| compound | symmetry | system | functional | energy relative to the unstrained structure [meV/atom] | mean in-plane stress σ_∥ (positive = tensile) [GPa] |
|---|---|---|---|---|---|
| HfRuI6 | P-31m | ε_biax = +1.5% in the (0001) plane, all other strains zero | rVV10 | 1.658 | 0.468 |